Formula & Symmetry & Method & Remark & Ionic contribution to the Pockels coefficient r33 [pm/V] & Ionic contribution to the Pockels coefficient r11 [pm/V] & Ionic contribution to the Pockels coefficient r62 [pm/V] & Ionic contribution to the Pockels coefficient r21 [pm/V] & Ionic contribution to the Pockels coefficient r51 [pm/V] & Ionic contribution to the Pockels coefficient r53 [pm/V] \\
\hline
monoclinic BiGaTe & Pm, monoclinic & r²SCAN and r²SCAN+rVV10 & signs depend on the cell's orientation & 3.62 & 0.14 & -0.30 & -0.10 & 0.17 & 0.20 \\